Calculated properties

At the PBEsol level, a 2-atom Fe cluster on α-cristobalite SiO2(101) with 4.9 F per nm² (lowest form found, unreacted with the surface) (remark: the same calculation in r2SCAN+rVV10 missed its lab check; rests on an intact structure that is metastable against reacting with the surface; a cluster changed between flat and heaped in this method; the heaped form may be barely stable, or a saddle; the flat form isn't level) shows an island binding energy per atom with respect to well-separated adatoms (> 0 if bound) of 1.73 eV, a ΔE for detaching one adatom to infinite separation on the surface of 3.47 eV, an E/atom above the bulk metal of 3.83 eV and a binding energy per atom relative to free atoms (positive = bound) of 1.83 eV. At the PBEsol level, Mn_2 supported on Si(100)(2×1)-H, two H per dimer (one on each dimer atom) (putative global minimum, including any reaction with the surface) (remark: the same calculation in r2SCAN+rVV10 missed its lab check; an atom lies within the surface; the lowest form lies wholly beneath the top layer; it reacts with the surface, and a lower structure may well be missing) shows an island binding energy per atom with respect to well-separated adatoms (> 0 if bound) of 0.15 eV and a binding energy per atom relative to free atoms (positive = bound) of 3.14 eV.